| Crystal | Space group | Case | Theory | Remark | Result |
|---|---|---|---|---|---|
| Pd$_6$InSb | P$\bar{6}$m2 | neutral interstitial nitrogen atom, 24-site supercell, all Δμ = 0 relative to the elemental phases | BLYP | doubtful: it includes the strain energy of another functional's geometry | formation energy 3.55 eV |
| RhPt2Zn | R-3m | - | HISS | - | calculated band gap 0.00 eV |
| Ca2Cu3InSn4 | P-4m2 | - | r²SCAN | - | lattice constant a 4.386 Å; lattice constant c 11.70 Å; density 6.352 g/cm³; mean distance to the nearest neighbour 2.778 Å; mean distance from In to its 8 nearest neighbours 2.959 Å |
| TmIr2 | Fd-3m | - | GGA-PBEsol | - | density of states within about 0.4 eV of the Fermi level 2.926 states/eV per atom; spin polarisation near the Fermi level -74.42 %; largest spin moment on one atom 1.455 μB |
| TeAsCl | P3m1 | 2D sheet, number of layers: 1 | LDA+SOC | doubtful | ionization potential 5.48 eV |
| GeSb$_2$Te$_4$ | Pbam | 2D sheet, number of layers: 1 | r²SCAN | doubtful: it includes the strain energy of another functional's geometry | formation energy 0.01 eV/atom |
| Sc$_2$CoNiGa$_{10}$ | P4/mmm | neutral scandium vacancy, supercell of 28 atoms | r²SCAN | - | density of states within about 0.4 eV of the Fermi level 0.322 states/eV per atom |
| FrCrSe2 | - | (11-20) film, about 8 Å thick (on the ordered crystal's own axes) | HSE | - | electron affinity 2.55 eV |
| (010) Ag$_5$In$_2$Sn$_2$ surface | P$\bar{1}$ | 10.1 Å thick film | HISS | doubtful: it includes the strain energy of another functional's geometry | surface energy 0.52 J/m2 |
| (100) KHBr$_2$ surface | I4/mcm | 14.5 Å thick film | r²SCAN | - | surface energy 0.13 J/m2 |
| NbCrN | P4/nmm | - | HSE | - | density of states within about 0.4 eV of the Fermi level 0.286 states/eV per atom |
| La2Pt3AgSn4 | P-4m2 | - | HSE | - | density of states within about 0.4 eV of the Fermi level 0.355 states/eV per atom |